formula	space group	system	method	remark	result
fivefold-coordinated site on GaF<sub>3</sub>(01-12)	-	top Ga atom (originally bonded to 5 F) carrying 1 C2H5 (the surface has 1 F fewer), 2.01 nm² cell	r2SCAN+rVV10	a state may be metastable	Bader atomic charge of Ga 1.92 e; total Bader charge of the ligands -0.27 e; outward atomic displacement of Ga 0.44 Å; shortest bond length between the Ga atom and the surface 1.93 Å; remaining surface coordination of the Ga atom, ligands excluded 5
amorphous phase of In-Ga-Zn-O with 2:2:1 cation stoichiometry	-	O atom (neighbours Ga at 1.91 Å (which has 5 O), Ga at 1.91 Å (5 O), In at 2.08 Å (5 O); 2.5 Å from the defect) at interstitial H (charge -1; as H on metal; nearest metals Ga at 1.6 Å, In at 1.9 Å, Ga at 2.7 Å, Zn at 3.1 Å and Ga at 3.2 Å)	LAK ΔSCF on r2SCAN geometries	not checked against measurements; a learned potential made the glass; usually not the lowest form at this charge; without the cell's charged background, about 0.2 eV higher per unit of positive charge	oxygen 1s core-level binding energy minus its mean value in the film without defects -0.63 eV
γ-MoC	P-6m2	r2SCAN structure	PBEsol + Boltzmann transport with a constant mean free path	the same calculation in r2SCAN missed its lab check	low-field Hall coefficient R<sub>0</sub> for H ∥ a at T = 295 K 3.91 ×10⁻¹⁰ m³/C; 295 K low-field ordinary Hall coefficient (B along c, electrons negative, holes positive) 5.02 ×10⁻¹⁰ m³/C; direction-averaged ordinary low-field Hall coefficient R<sub>H</sub> at 295 K (negative for electrons) 4.28 ×10⁻¹⁰ m³/C
erbium-doped tetragonal Hf<sub>0.5</sub>Zr<sub>0.5</sub>O<sub>2</sub> (space group P42/nmc) with Er on 18.8% of its cation sites and compensating vacancies on 4.69% of its O sites	-	stress-free, one quasi-random Hf13Zr13Er6O61 cell	hybrid DFT (HSE06)	the same calculation in r2SCAN+rVV10 missed its lab check; the tetragonal cell is distorted, and is tetragonal only on average; nearer to cubic than to tetragonal	mean static relative permittivity at constant strain 29.2; smallest principal value of ε<sub>r</sub>^S (static) 25.3; intermediate principal component of the static permittivity tensor (clamped) 26.1; highest principal component of the static clamped-strain permittivity 36.1
aqueous conversion of [Co(H3SiO4)(OH)(H2O)4] (octahedral, quartet, ligand bound by 1 O, protonated at O ×3) to [Co(H3SiO4)(OH)(H2O)3] (trigonal bipyramidal, quartet, ligand bound by 1 O, protonated at O ×3)	-	balanced by liquid water; ligand, in any protonation state: silicate	ωB97M-V/SMD//B3LYP-D4 with no outer waters	not checked against measurements	ΔG°(25 °C) 4.1 kJ/mol
clean molybdenum (110) surface	-	reaction [C5H7O2]* + MoO2Br2 → Br* + [C5H7O2]MoO2Br* at a full inhibitor layer of acetylacetone (enol) (bound by Hacac → C5H7O2* + ½ H2; 3.3 per nm²), 1.54 nm² cell, gas at 10 Pa	transition-state theory on optB88-vdW//r2SCAN+rVV10	not checked against measurements; from a constrained structure, not a true saddle; the adsorbed precursor is ionized, so this holds only at about one per cell; the true top may be higher; with estimated vibrations	lg(k/s⁻¹) for the reaction starting from the adsorbed state, 400 °C 2.1
gas-phase dissociative ionization e⁻ + n-C3F7OCF=CF2 → CF3CF2CFOCFCF2 + F⁺ + 2 e⁻	-	parent molecule: perfluoro(propyl vinyl ether)	PBE0-D3(BJ)//ωB97X-D3(BJ)	-	thermodynamic threshold energy at 0 K 22.40 eV
polar orthorhombic HfO<sub>2</sub> (space group 29) with cation-site Mg at 3.12% and compensating O vacancies on 1.56% of the O sublattice	-	(001) film at +1% biaxial strain, one quasi-random Hf31MgO63 cell, single domain, axis 1 the long one and 3 along the polarization as counted from fluorite	DFT (r2SCAN)	not checked against measurements	C<sub>44</sub> 87 GPa; C<sub>55</sub> 74 GPa; C<sub>66</sub> 114 GPa
amorphous In-Ga-Zn oxide (In:Ga:Zn = 1:2:1)	-	O atom (bonded to 2 In and 1 Ga; 2.79 Å from the defect) at interstitial H (charge -1; as H on metal; nearest metals Ga at 1.6 Å, Ga at 2.4 Å, Ga at 2.7 Å, Ga at 2.8 Å and Zn at 3.4 Å)	DFT (r2SCAN)	not checked against measurements; a learned potential made the glass; usually not the lowest form at this charge; without the cell's charged background, about 0.2 eV higher per unit of positive charge; with the core hole its sign may differ	initial-state O 1s core-level shift (CLS) from the mean O binding energy in the defect-free film -0.47 eV; initial-state chemical shift of the O 1s XPS binding energy from the same atom's defect-free value -0.09 eV
the aqueous cleavage of the Ge-Si bond of Ge(SiH3)(OH)2-SiH3 (a cluster model of SiGe) by water (helped by NH3)	-	3 further explicit waters, etchant at 1 mol/L, an alternative to the lowest path found, direct path with no adduct	r2SCAN-D4/SMD//B3LYP-D4	this method missed its lab check; ωB97M-V's barriers for Ge and SiGe are far above those from measured etch rates	ΔG‡ at 25 °C (maximum rise in G from the reactants or any prior minimum) 100.5 kJ/mol
bare W(100)	-	one impact of a neutral 15 eV He atom, incident along the normal, on a line that passes 0.70 Å from W at the top and 1.64 Å from W 1.5 Å below the top, slab at 0 K, depths below the host's highest atom, negative above it	r2SCAN molecular dynamics	one trajectory, not a mean	potential energy change ΔV at 13.9 fs along the trajectory 2.10 eV; potential energy change ΔV at 16.6 fs along the trajectory 1.77 eV; potential energy change ΔV at 24.4 fs along the trajectory 0.95 eV; potential energy change ΔV at 32 fs along the trajectory 0.64 eV; potential energy change ΔV at 39.5 fs along the trajectory 0.39 eV; potential energy change ΔV at 46.9 fs along the trajectory 0.38 eV
clean Ge(001)-2×1 with +1.5% in-plane biaxial strain	-	reaction SiHCl3(g) → SiHCl2* + Cl* (dissociative adsorption; the two halves go to facing atoms of two dimer rows) at whichever two nearby dimer atoms give the lowest path (bare Ge and bare Ge), 2.64 nm² cell	RPBE//r2SCAN+rVV10	r2SCAN+rVV10 missed its lab check on barriers	E<sub>a</sub> from the adsorbed state 0.22 eV; ΔE‡ measured from the infinitely separated reactants 0.58 eV; reverse reaction barrier 1.01 eV; overall reaction barrier, maximum energy rise from any state to a subsequent state 0.58 eV